r2SCAN predicts that an In atom (bonded to 5 O; 3.80 Å from the defect) at an O vacancy holding one H (charge -1; as H on metal; the missing O was bonded to 1 In, 1 Ga and 2 Zn; nearest metals Ga at 1.7 Å, Zn at 1.9 Å, In at 2.4 Å, Zn at 2.5 Å and Ga at 3.5 Å) in amorphous InGaZnO4 generated with a cooling rate of 3 K/ps (remark: such values missed their lab check, which had only other elements; a learned potential made the glass; it may ionize in a larger cell; metals trap two of the electrons, and in HSE06 such forms are almost never as stable as charge +1) has a ¹¹⁵In NMR quadrupolar coupling parameter C_Q of -229 MHz and a ηQ of 0.76.